When Rb3KCd2H8 in P-3m1, No. 164 is calculated with HSE, the theoretical band gap is 4.8 eV.

We ran r²SCAN on Ir5In2B4 in Cm, No. 8 and found that its mean interband ε2 from 800 to 2500 nm is 24.

We ran r2SCAN+U on Li4Ni5Co3O16 in Cm, No. 8 and found that its other spins edge below the valence band top is 0.63 eV and its other spins edge above the conduction band bottom is 0.26 eV.

When P4ON6 in Pc is calculated with r2SCAN+SOC, the r2SCAN gap with the coupling is 4.98 eV.

When Y4AuAl3 in P4/mmm, No. 123 is calculated with r²SCAN (remark: metallic, and in good metals electrons carry most of the heat), the bulk over shear modulus is 2.05, the longitudinal sound speed is 4.58 km/s, the transverse sound speed is 2.49 km/s, the mean sound speed is 2.78 km/s, the Debye temperature is 289 K and the minimum lattice thermal conductivity is 0.65 W/(m K).

When Li2DyNpO6 in R-3, No. 148 is calculated with r²SCAN, the nearest neighbours (Li–O) is 1.97 Å, the nearest neighbours (Np–O) is 2.01 Å and the nearest neighbours (Dy–O) is 2.27 Å.

When Ni4Pt4Ga in I4/mmm, No. 139 is calculated with r²SCAN, the volume is 13 Å³ per atom.

We ran r²SCAN on Ba3Au8Sn3 in C2/m, No. 12 and found that its mean Bader charge (Ba) is 1.36 e, its mean Bader charge (Au) is -0.68 e and its mean Bader charge (Sn) is 0.45 e.

We ran r2SCAN+rVV10 on Tl6At5Br in C2/m and found that its formation energy is -0.6 eV per atom.

We ran r²SCAN on Co4Ni in I4/m, No. 87 and found that its interband ε2 (3 eV) is 19 and its interband ε2 (5 eV) is 3.9.

When Rb3La2InS6 in C2/m, No. 12 is calculated with r2SCAN+rVV10, the electron mass (along b) is 0.58 m_e, the electron mass (along a) is 0.59 m_e and the electron mass (normal to the ab plane) is 44 m_e.

We ran r2SCAN+U on Li3Ni(CO3)(PO4) in P21/m, No. 11 and found that its hole mass (along b) is 7.5 m_e, its hole mass (at 16° from [101]) is 44 m_e and its hole mass (at 13° from [10−1]) is 49 m_e.